1. rhombohedral AsCdInS (R3m): r2SCAN+rVV10 with independent particles and r2SCAN+rVV10's gap, where absorption reaches 1 per μm photon energy at which absorption reaches 1 per μm 0.69 eV
2. orthorhombic Mg₃MoN₄ (Pmn2₁): r2SCAN with independent particles and HSE06's gap, where absorption reaches 1 per μm (remark: by direct transitions alone, 0.07 eV above the indirect gap) photon energy at which absorption reaches 1 per μm 4.32 eV